DFT results

Au3Hf [Pmmn, no. 59]; r2SCAN; bulk modulus: 168 GPa
TlAg2Cu2Na7As4 [Cm, no. 8]; HSE06; calculated least direct gap: 0.94 eV; calculated band gap with spin-orbit coupling: 0.46 eV
Ga25K9As20 [P-43m, no. 215]; r2SCAN+rVV10; shear modulus: 34 GPa; Young's modulus: 84 GPa
Sn3CaF12 [P1, no. 1]; r2SCAN; formation energy: -2.95 eV per atom
W4CoB4 [C2/m], (31-1) surface, no spin; r2SCAN; work function: 4.85 eV
CsCuSe2 [Cmcm]; r2SCAN+rVV10; volume: 37.9 Å³ per atom
ZnTeO4 [P2/c, no. 13]; PBEsol; calculated least direct gap: 1.09 eV
Z-phase TaCrN; r2SCAN; density: 12.30 g/cm³; energy above competing phases: 83 meV/atom; cohesive energy: 6.23 eV/atom; states at Fermi level: 0.30 per eV per atom
In2Cd2Te5 [P21, no. 4]; DD-r2SCANH with spin-orbit coupling; calculated band gap: 1.60 eV
TaTeSe(0001) slab [P-3m1, no. 164]; r2SCAN+rVV10; surface energy: 0.17 J/m²
GaFe4Mn [P-1, no. 2]; r2SCAN; largest atomic moment: 3.44 μB; magnetisation: 2.16 T; size of the spin polarisation at Fermi level: 41 %; lead of parallel spins over the best other order: 58 meV per magnetic atom
Ti2Ir2PtZn [C2/m]; r2SCAN; magnetic moment: 0.00 μB per atom
SnSr4TeSe [I212121, no. 24]; HSE06; calculated band gap: 1.11 eV
Zn3TeO6 [R-3]; r2SCAN+rVV10; magnetic moment: 0.00 μB per atom
Sc2YGe6SbTe12 [P-1, no. 2]; r2SCAN; volume: 30.5 Å³ per atom
Zr4HfN4(0 0 1) slab [I4/m, no. 87]; r2SCAN; work function: 2.73 eV
ZnHf3C2 [P63/mmc, no. 194]; r2SCAN; shear modulus: 104 GPa; Young's modulus: 254 GPa
Cd3Pd2 [C2/m, no. 12]; r2SCAN+rVV10; bulk modulus: 118 GPa
Al4Tb3PrCa4Te16 [P1, no. 1]; r2SCAN+rVV10 (remark: 4f levels left out); calculated band gap: 1.51 eV
ReNbAlO6 [Cmmm, no. 65]; r2SCAN; magnetic moment: 0.00 μB per atom
Ruddlesden–Popper Ir2Sr3O7(1 0 0) slab [C2/c, no. 15]; r2SCAN (remark: on (100), next to O and Sr); barrier to splitting gaseous H2 in r2SCAN: 0.16 eV; barrier to splitting adsorbed H2 in r2SCAN: 0.25 eV; transition-state energy for splitting H2 in r2SCAN: 0.16 eV; energy of H2's fragments side by side in r2SCAN: 0.11 eV
Mg16BiSi7O31F [R3m, no. 160]; r2SCAN0; magnetic moment: 0.00 μB per atom
Al16P8I13Br11 [P1, no. 1]; r2SCAN; volume: 31.4 Å³ per atom
Hg5Ga16Ge3As24 [Pmm2], (010) surface; r2SCAN; surface energy: 0.53 J/m²
CdBa2O3 [Pnma, no. 62]; r2SCAN+rVV10; calculated band gap: 1.45 eV
Zn3OH2(OH)2 [Imm2], neutral Zn vacancy, Zn-rich; r2SCAN; formation energy: 0.04 eV
Pt4InGe3 [Cmc21]; r2SCAN; density: 13.52 g/cm³; energy above competing phases: 13 meV/atom; cohesive energy: 5.11 eV/atom; states at Fermi level: 0.22 per eV per atom
RaH2 [Fm-3m, no. 225]; r2SCAN; magnetic moment: 0.00 μB per atom
Hg30GdLiSe8S24 [P1, no. 1]; r2SCAN+rVV10; calculated band gap: 0.21 eV
SrCo4Si2 [P4/nmm]; r2SCAN (remark: the magnetic order is undecided); magnetic moment: 0.00 μB per atom
ZrNiAl-type RuScSi; PBEsol; volume: 15.1 Å³ per atom
gallium trichloride [P21/c, no. 14]; optB86b-vdW; magnetic moment: 0.00 μB per atom